{"compound": "Ni2Sr3Sb4", "space_group": "C2/m", "method": "r²SCAN+rVV10", "mean Bader charge (Sr) [e]": 1.40, "mean Bader charge (Ni) [e]": -0.51, "mean Bader charge (Sb) [e]": -0.80}
{"compound": "BiSr6As2I3", "space_group": "C2/m", "method": "r²SCAN+rVV10", "mean Bader charge (Sr) [e]": 1.44, "mean Bader charge (Bi) [e]": -1.95, "mean Bader charge (As) [e]": -2.04, "mean Bader charge (I) [e]": -0.87}
{"compound": "ZnMgY", "space_group": "Pnma", "method": "r²SCAN", "mean Bader charge (Y) [e]": 1.38, "mean Bader charge (Mg) [e]": 1.02, "mean Bader charge (Zn) [e]": -2.40}
{"compound": "orthorhombic Cu5CsS3", "method": "r²SCAN", "mean Bader charge (Cs) [e]": 0.82, "mean Bader charge (Cu) [e]": 0.38, "mean Bader charge (S) [e]": -0.91}
{"compound": "Sr6PtP2N", "space_group": "P21/c", "method": "r²SCAN+rVV10", "mean Bader charge (Sr) [e]": 1.34, "mean Bader charge (Pt) [e]": -1.93, "mean Bader charge (P) [e]": -2.06, "mean Bader charge (N) [e]": -2.02}
{"compound": "ThCs2Br8", "space_group": "C2/m", "method": "r²SCAN+rVV10", "mean Bader charge (Cs) [e]": 0.87, "mean Bader charge (Th) [e]": 2.46, "mean Bader charge (Br) [e]": -0.52}
{"compound": "barium tartrate (C4H4BaO6)", "space_group": "P212121", "method": "r²SCAN+rVV10", "mean Bader charge (Ba) [e]": 1.70, "mean Bader charge (H) [e]": 0.36, "mean Bader charge (C) [e]": 1.13, "mean Bader charge (O) [e]": -1.27}
{"compound": "Ba2CaCu4O8", "space_group": "Cmmm", "method": "r²SCAN", "mean Bader charge (Ba) [e]": 1.56, "mean Bader charge (Ca) [e]": 1.59, "mean Bader charge (Cu) [e]": 1.15, "mean Bader charge (O) [e]": -1.16}